DFT results

Task: estimate the HSE06 hybrid DFT result for LaScIn2O6 [R-3, No. 148] (+1.6% uniaxial strain parallel to [11-20]).
Answer: theoretical smallest direct gap 4.462 eV

Task: estimate the HISS result for HgCd3S2Se2 [R3m, No. 160] (remark: doubtful).
Answer: theoretical smallest direct gap 0.409 eV

Q: What does DFT (PBEsol) give for Ac2O3 (actinium oxide) [P-3m1, No. 164] (external pressure of 4 GPa)?
A: The theoretical smallest direct gap is 3.805 eV.

Task: estimate the HSE06 hybrid DFT result for LiBSiO4 [I-4, No. 82].
Answer: theoretical smallest direct gap 9.073 eV

Q: What does DFT (PBEsol) give for Mg4BiPN6 [Cm]?
A: The theoretical smallest direct gap is 1.605 eV.

Q: What does RS-DDH give for MgSiO3 post-perovskite [Cmcm] (+2% uniaxial strain along [010], other dimensions held)?
A: The theoretical smallest direct gap is 8.029 eV.
In experiments on unstrained MgSiO3 (enstatite, Pbca), the band gap is 8.8 eV (300 K, normal-incidence specular reflectance).

Q: What does PBEsol+D3 give for InGa4PAs4 [R3m, No. 160] ((0001) biaxial strain, ε = +0.75%) (remark: doubtful: the gap is so narrow that the bands may be crossed or inverted)?
A: The theoretical smallest direct gap is 0.093 eV.

Q: What does DSH give for BaB2SnO6 [R-3, No. 148]?
A: The theoretical smallest direct gap is 8.140 eV.

Task: estimate the r2SCAN meta-GGA result for C2H3AuClN [P21/m, No. 11].
Answer: theoretical smallest direct gap 3.898 eV

Task: estimate the TM result for Sn3S2Se4 [P-3m1, No. 164].
Answer: theoretical smallest direct gap 1.208 eV

Q: What does HSE06 hybrid DFT give for ZrMo2O8 [Pmn21] (+1% uniaxial strain along [010])?
A: The theoretical smallest direct gap is 4.813 eV.

Task: estimate the HSE06 hybrid DFT result for ordered Ba0.5Sr0.5Si2 [F-43m, No. 216].
Answer: theoretical smallest direct gap 1.029 eV, hole eff. mass (directional harmonic avg.) 0.267 m_0, modulus of rigidity (Hill average) 21.27 GPa, Hill Young's modulus E_H 51.85 GPa, elastic stiffness constant C11 57.67 GPa and elastic stiffness constant C12 17.28 GPa